With PET-OMAD-S+D3(BJ) (machine-learned potential), we obtain for O1-nickel(IV) oxide (P-3m1, trigonal) (under uniaxial strain of +1.5% in the [0001] direction) a volume of 10 Å^3/atom. Calculations on InScN2 (P3m1, trigonal) with DFT-PBEsol yield a volume of 14 Å^3/atom. With r2SCAN+D3(BJ), we obtain for VPt2Se3Te3 (P3m1, trigonal) a volume of 23 Å^3/atom. Calculations on Y3Sc3C2 (C2/m, monoclinic) (C2/m configuration, 61% heteroatomic pairs) with r2SCAN+SOC yield a volume of 23 Å^3/atom. Calculations on In4Ga3P6Sb (R3m) with SevenNet-l3i5 (machine-learned potential) yield a volume of 25 Å^3/atom. With DFT-r2SCAN, we obtain for AuAlTe2 (I-42d, tetragonal) a volume of 30 Å^3/atom. With DFT-r2SCAN, we obtain for Hg2SnSiP4 (Ama2, orthorhombic) a volume of 23 Å^3/atom. With GFN1-xTB (tight binding), we obtain for Al5Ga3As6Sb2 (Cm, monoclinic) a volume of 23 Å^3/atom.